First-principles data

Calculations on cubic Ta₂WRu in #225 with WC (remark: doubtful) yield an electronic density of states near the Fermi level (within about 0.4 eV) of 0.476 states/eV per atom. With r2SCAN, we obtain for Zn substituting for Ga in Ta4GaP in P4/mcc (1 in 4) an electronic density of states near the Fermi level (within about 0.4 eV) of 0.509 states/eV per atom. With vdW-DF3-opt1, we obtain for fluorite-type CoSi2 in Fm-3m an electronic density of states near the Fermi level (within about 0.4 eV) of 0.354 states/eV per atom. Calculations on a (010)-oriented film of CuInS₂ (~8 Å thick, indexed on the ordered crystal's axes, outermost S replaced by Se) with MGGAC yield a calculated minimum direct band gap of 1.243 eV.